DFT results

When the (110) Ba₄CaZn surface (P4/mmm) (thickness t = 8.7 Å) is calculated with vdW-DF2, the work function is 2.75 eV.
When the (010) CaMn₂Bi₂ surface (P2₁/m) (thickness t = 4.0 Å) is calculated with GGA-PBEsol (remark: not the ground state), the net moment is 1.59 μB per atom.
We ran rev-vdW-DF2 on the (110) Ti₂MoCu surface (Fm3̄m) (thickness t = 4.3 Å) and found that its work function is 4.39 eV.
When the neutral V_Mg defect (next to 3 S and 1 Se) in Mg₂Zn₃S₄Se (Cm) (30-atom simulation cell, with respect to the elemental phases) is calculated with GGA-PBEsol (remark: doubtful), the defect formation energy is 5.36 eV.